According to HSE06 on r2SCAN geometries, an In atom (bonded to 4 O and 1 H; to 5 O without the defect; 1.89 Å from the defect) at an O vacancy holding two H (charge +2; as one H on metal and a hydroxyl; the missing O was bonded to 2 In and 2 Zn; nearest metals Zn at 1.9 Å, In at 2.0 Å, In at 2.3 Å, Zn at 3.0 Å and Zn at 3.5 Å) in amorphous In-Zn-O with In:Zn = 1:2 (remark: such values missed their lab check, which had only other elements; a learned potential made the glass) has a quadrupole coupling C_Q of ¹¹⁵In of -226 MHz.

According to LAK on r2SCAN geometries, an In atom (bonded to 5 O at 2.06 to 2.22 Å) in a-InGaZnO<sub>4</sub> (cooling rate 270 K/ps) (quenched sample no. 8, free of defects) (remark: such values missed their lab check, which had only other elements; a learned potential made the glass) has a quadrupole coupling C_Q of ¹¹⁵In of -213 MHz.

At the r2SCAN+rVV10 level, the etch step (*O)SiF3 + HCl(g) → *OH + SiClF3(g) (HCl breaking the last Si-O back bond; once the site has reacted with 2 HF) on α-cristobalite SiO<sub>2</sub>(101) with a surface F concentration of 4.9 × 10¹⁴ atoms/cm² (1.63 nm² supercell) shows a highest occupied level of the slab (before the step, relative to vacuum) of -9.17 eV, a lowest unoccupied level of the slab (before the step, relative to vacuum) of -2.26 eV and a change in the cell's outward dipole (at the transition state, from the surface before the step) of -0.65 e Å.

According to r2SCAN+rVV10//rev-vdW-DF2, SiHCl<sub>3</sub>(a) → SiHCl<sub>2</sub>(a) + Cl(a) on the Si-terminated (111) face of TiSi<sub>2</sub>, Strukturbericht C54 (remark: not checked against measurements; an adsorbed state has a lower form, perhaps behind a barrier; a pose with a barely broken bond is lower) has a reaction energy (each species adsorbed separately) of -0.43 eV.

At the harmonic transition-state theory on r2SCAN+rVV10//rev-vdW-DF2 level, the reaction acac* → CH<sub>3</sub>CCHC(CH<sub>3</sub>)O* + O* on Al/Sc-terminated Al<sub>3</sub>Sc(111) (acac: acetylacetonate) (remark: the same calculation in rev-vdW-DF2 missed its lab check on barriers) shows a log10 of the forward rate constant in s⁻¹ (200 °C) of 9.8, a log10 of the forward rate constant in s⁻¹ (300 °C) of 10.2, a log10 of the forward rate constant in s⁻¹ (400 °C) of 10.5 and a log10 of the backward rate constant in s⁻¹ (300 °C, per site at unit coverages) of -5.3.

According to r2SCAN+rVV10, tetragonal (P42/nmc) Hf0.5Zr0.5O2 with Pb on 6.25% of the cation sites and compensating vacancies on 3.12% of the O sites (stress-free, one quasi-random Hf15Zr15Pb2O62 cell) (remark: the tetragonal cell is distorted, and is tetragonal only on average) has an effective coordination number of O of 3.4 and a mean bond length of O of 2.146 Å.

According to CCSD(T)//ωB97X-D3(BJ), the Ir(O)H⁻ + O dissociation channel of electron attachment to an isolated IrO<sub>2</sub>H molecule (remark: not checked against measurements; some of this molecule's thresholds have a large triples correction) has a thermochemical threshold energy at 0 K of 3.99 eV.

At the r2SCAN+rVV10//rev-vdW-DF2 level, Mo(CO)* on Mo(111) (remark: the same calculation in rev-vdW-DF2 missed its lab check) shows a formation energy (against Mo(s), CH4(g), H2O(g) and H2(g)) of 1.28 eV.

At the RPBE-D3//r2SCAN+rVV10 level, SiH<sub>2</sub>I<sub>2</sub> on free-standing graphene (undissociated, 0.77 molecules/nm²) (remark: not checked against measurements) shows an adsorption energy (negative if bound) of -0.41 eV.

According to CCSD(T)//ωB97X-D3(BJ), the gas-phase dissociation OiPr → MeCHO + CH3 (parent molecule: isopropoxyl radical) (remark: not checked against measurements) has a bond dissociation energy at 0 K of 0.21 eV.

At the harmonic transition-state theory on rev-vdW-DF2 level, the reaction C<sub>2</sub>H<sub>4</sub>* + O* → CH<sub>2</sub>CH* + OH* on the Rh(211) surface (remark: this method missed its lab check on barriers) shows a log10 of the forward rate constant in s⁻¹ (200 °C, per site at unit coverages) of 1.2, a log10 of the forward rate constant in s⁻¹ (300 °C, per site at unit coverages) of 3.1, a log10 of the forward rate constant in s⁻¹ (400 °C, per site at unit coverages) of 4.5 and a log10 of the backward rate constant in s⁻¹ (300 °C, per site at unit coverages) of 2.1.

According to a mean-field microkinetic model on optB88-vdW//rev-vdW-DF2 (worse than guessing on published processes), thermal ALD of CoAl on Al/Co-terminated CoAl(110) from Co(EtCp)2, then Al(CH3)3 (doses: 10 Pa for 2 s then 100 Pa for 10 s, with 5 s purges) (remark: this model missed its lab check; the model has no sink for the precursor's carbon, so any that stays limits growth; no growth of CoAl, with solid C favoured; that may be false, as this functional puts deposition too far uphill) has a net Al growth per cycle (400 °C) of 0.00 atoms/nm² and a net Co growth per cycle (400 °C) of 0.00 atoms/nm².

According to rev-vdW-DF2, an adlayer of Al(CH3) on Al/Rh-terminated RhAl(110) (1.01 nm² cell) (remark: not checked against measurements) has a mean formation energy per adsorbate (8.9 per nm², against Al(s), CH4(g) and H2(g)) of -0.41 eV.

According to CCSD(T)//ωB97X-D3(BJ), the gas-phase ion-pair formation e⁻ + ReO2(NMe2) → ReO2⁻ + NMe2⁺ + e⁻ (remark: not checked against measurements; some of this molecule's thresholds have a large triples correction; a ground state's spin is unsure; the ion is taken intact, though it has a lower isomer) has a thermochemical threshold energy at 0 K of 11.01 eV.

According to PBE0-D3(BJ)/SMD//B3LYP-D4 with 12 explicit outer waters, the deprotonation of [Ta(C<sub>6</sub>H<sub>4</sub>O<sub>2</sub>)(OH)<sub>3</sub>(H<sub>2</sub>O)] to [TaO(C<sub>6</sub>H<sub>4</sub>O<sub>2</sub>)(OH)<sub>2</sub>(H<sub>2</sub>O)]⁻ and H⁺ in aqueous solution (ligand, in any protonation state: catecholate) (remark: the same calculation in ωB97M-V/SMD missed its lab check; the method's mean absolute error on like measurements is 2.2 log units) has a pKa at 25 °C of 4.4.

At the r2SCAN+rVV10 level, a free-standing (100) film of 6 cation layers cut from θ (C2/m) Al2O3 (indexed on a 11.8 × 2.9 × 5.6 Å cell, 2×1 cell, with 1 H2O taken up on each face per 33 Å² cell) (remark: not checked against measurements) shows an energy relative to the bulk α (corundum, R-3c) phase and free H2O at 0 K of 179.0 meV per cation and an energy of the crystal that it was cut from relative to the bulk α (corundum, R-3c) phase of 76.9 meV per cation.

At the HSE06 on r2SCAN geometries level, an O atom (bonded to 3 In and 1 Zn; to 3 In without the defect; 2.77 Å from the defect) at interstitial H (charge -1; as H on metal; nearest metals Zn at 1.8 Å, In at 1.9 Å, Zn at 2.4 Å, In at 3.3 Å and Zn at 3.4 Å) in amorphous oxide with a metal composition of In:Ga:Zn = 2:1:2 (remark: such values missed their lab check; a learned potential made the glass; usually not the lowest form at this charge) shows a quadrupole coupling C_Q of ¹⁷O of -1.77 MHz.

According to HSE06, Sr<sub>Hf</sub> in baddeleyite-type hafnium oxide (total magnetic moment 0 μB for q = 0 and 1 μB for q = -1, metastable configuration at q = -1) (remark: one charge is never the lowest (negative U)) has a mass-weighted displacement ΔQ between the charge states (0/-1) of 6.72 amu^½ Å and a largest displacement of an atom between the charge states (0/-1) of 1.10 Å.

According to PBEsol, the band of the Si-C stretch of CH3 bonded to Si (mixed with the wag of SiH2 bonded to C and Ge; one mode per cell) at the reacting site after the step SiH3CH3(g) → SiH2CH3* + H* (at the two atoms of one dimer (bare Si and bare Ge)) on Si(001)-2×1 surface without adsorbates (2.4 nm² supercell) (remark: not checked against measurements; the product may have lower forms) has an infrared intensity (per cell, field normal to the surface) of 10 km/mol.

According to r2SCAN+rVV10, ethanol adsorbed on bare Cu(111) (0.88 nm² cell) has a molecular adsorption energy (negative if bound) of -0.65 eV.

At the ωB97M-V//ωB97X-D3(BJ) level, gaseous SiMe(iBu) (name: isobutyl(methyl)silicon) (remark: not checked against measurements) shows an adiabatic electron affinity of 0.41 eV.

According to PBEsol on HSE06 geometries, Zn on Si's site in 4H-SiC in P63mc (4H polytype, charge +1, spin 3/2, on the hexagonal site of Si, about C3v symmetry, nucleus: C with 3 Si at 1.87 Å and 1 Zn at 2.08 Å, with the most spin, mean of 4 alike) has an isotropic ¹³C hyperfine coupling a of 6.87 MHz, an axial ¹³C hyperfine coupling b (A∥ = a + 2b) of 7.65 MHz and a net spin on the atom (in its Voronoi cell) of 0.307 electrons.

According to B2GP-PLYP-D3(BJ)//ωB97X-D3(BJ), the gas-phase ion-pair formation e⁻ + AlMePh → AlPh⁺ + CH3⁻ + e⁻ (remark: not checked against measurements) has a thermochemical threshold energy at 0 K of 9.38 eV.

At the DD-PBE0 on HSE06 geometries level, Sb<sub>Zn</sub> in wurtzite zinc oxide in P6<sub>3</sub>mc (charge +2, spin 1/2, about C3v symmetry, nucleus: Zn with 4 O at 1.93 to 2.11 Å, 3.31 Å from the atom with the most spin, mean of 3 alike) (remark: this charge is never the stable one; the isotropic part lacks core polarization) shows an isotropic ⁶⁷Zn hyperfine coupling a of -0.44 MHz and an axial ⁶⁷Zn hyperfine coupling b (A∥ = a + 2b) of 0.32 MHz.